crystal & symmetry & system & theory & remark & result \\
\hline
Ti2RuNi2Al5 & P4/mmm & (101) surface, 5.7 Å film & hybrid DFT (HSE06) & doubtful: it includes the strain energy of another functional's geometry & specific surface energy 2.39 J m-2 \\
Sc6S5 & #12 & - & PET-OMAD-S (machine-learned potential) & - & cell volume per atom 17.9 Å3/atom \\
Sn3Mg & #139 & - & DFT (PBEsol) & - & electronic density of states near the Fermi level (within about 0.4 eV) 0.503 states/eV per atom \\
Zn2Ca3BaN2Sb2 & #6 & - & hybrid DFT (HSE06) & - & ρ 4.599 g/cm^3; average nearest-neighbour interatomic distance 2.282 Å; unit cell dimension a 7.076 Å; cell parameter along the b axis 4.117 Å; lattice parameter c 8.598 Å; β (conventional cell) 107.9 degrees \\
Ca4AgCuN2 & Amm2 & - & DFT (PBEsol) & - & K_0 56 GPa \\
antifluorite Li2Te & - & - & hybrid DFT (HSE06) & - & computed band gap E_g 3.17 eV \\
Ba6FeCoC8 & P-1 & - & hybrid DFT (HSE06) & - & electronic density of states near the Fermi level (within about 0.4 eV) 0.283 states/eV per atom; spin polarisation near the Fermi level -4.17 %; highest spin moment of any atom 2.181 Bohr magnetons \\
rhombohedral CuLaO3 & - & germanium substituting for copper (Ge_{Cu}), 1 out of 8 & DFT (r2SCAN) & - & electronic density of states near the Fermi level (within about 0.4 eV) 0.262 states/eV per atom \\
SnGeBi4Te8 & #8 & - & r2SCAN+D3(BJ) & - & computed direct gap E_g,dir 0.272 eV \\
RhIr9Mn2 & #123 & zinc substituting for rhodium (Zn_{Rh}), 1 out of 4 & MACE-MPA-0 (machine-learned potential) & - & substitutional energy -0.16 eV \\
PtTa(110) slab & #123 & 17.8 Å thick & DFT (LDA) & - & electronic density of states near the Fermi level (within about 0.2 eV) 0.717 states/eV per atom \\
MgCaSi2P4(100) slab & #82 & 15.8 Å thick & TASK & - & E_vac − E_CBM 4.32 eV \\
Al2Cu4Rh4Nb5Ti & #42 & - & DFT (r2SCAN) & - & mean separation ⟨d⟩ between niobium and its 4 closest neighbors 2.649 Å \\
Cu6AlLi & #123 & - & SevenNet-l3i5 (machine-learned potential) & - & alloy formation enthalpy from the Pm-3m parent compounds LiCu3 and AlCu3 -6.821 meV/atom \\
CdSr2Sb2(110) slab & #36 & 9.1 Å thick & hybrid DFT (HSE06) & - & ionisation energy 3.41 eV \\
Sn8Co(10-10) slab & #189 & 20.8 Å thick & hybrid DFT (HSE06) & doubtful: it includes the strain energy of another functional's geometry & specific surface energy 0.27 J m-2 \\